MoTcCH in R3m, #160; DFT-r2SCAN; density: 9.40 g/cm³; cohesive energy: 5.49 eV/atom; states at Fermi level: 0.327 per eV per atom
BeRbAs in P6$_{3}$/mmc, #194; r²SCAN+rVV10; net moment: 0.00 μB/atom
LiSi$_{2}$N$_{3}$ in Cmc2$_{1}$, #36; DFT-r2SCAN; density: 3.00 g/cm³; energy above competing phases: -108 meV/atom; cohesive energy: 5.54 eV/atom
YBrF$_{2}$ in R$\bar{3}$m, #166; DFT-HSE06; calculated least direct gap: 6.19 eV
SnLa$_{2}$S$_{5}$ in Pbam, #55; r²SCAN+rVV10; net moment: 0.00 μB/atom
Sn$_{17}$In$_{2}$ in P1, #1; DFT-r2SCAN; energy of formation: 0.06 eV/atom
Al$_{6}$Ga$_{2}$Sr in P4/mmm, #123; r²SCAN+rVV10; net moment: 0.00 μB/atom
LaOsN2 in P4/mmm; phonons alone in r²SCAN, at 300 K; mean free path of electrons at 300 K in r2SCAN: 12.0 nm
ThTcAl in Imma; r²SCAN+rVV10; energy of formation: -0.38 eV/atom
TlGe$_{3}$TeI$_{5}$ in P3m1, #156; optB86b-vdW; density: 5.64 g/cm³; energy above competing phases: 65 meV/atom
CuSH in P$\bar{3}$m1, #164; a calculation of effective masses (r²SCAN on HSE06+D3's structure, without spin-orbit coupling); hole mass in the lightest direction: 0.52 mₑ; hole mass in the heaviest direction: 4.40 mₑ; holes' distance to the next band at their edge: 0.00 eV; electrons' least distance to the next band, among the states near their edge: 1.32 eV; holes' least distance to the next band, among the states near their edge: 0.00 eV; distance from the electrons' edge to the other spin's: 0.00 eV
Ni$_{3}$Cs$_{2}$S$_{4}$ in Fmmm, #69, temperature: 600, bands: hse06, carriers: electrons, doping: 21; AMSET (r²SCAN's bands fitted to HSE06's, with spin-orbit coupling); share of polar phonons in the pure crystal's scattering of electrons at 600 K: 98 %; Seebeck coefficient with 10²¹ electrons per cm³ at 600 K by AMSET: -138 μV/K
AcLaO$_{2}$Te in I4mm, #107; DD-r²SCANH with spin-orbit coupling; excess of the least direct gap over the band gap by DD-r2SCANH: 0.10 eV
SnZn$_{6}$O$_{8}$ in Fm$\bar{3}$m, #225; DFT-r2SCAN; volume: 10.6 Å³/atom
KClO$_{2}$ in Cmcm, #63; DFT-r2SCAN; energy of formation: -0.77 eV/atom
TaPa$_{2}$NaO$_{8}$ in I$\bar{4}$2m, #121; DFT-r2SCAN; electronic permittivity: 5.10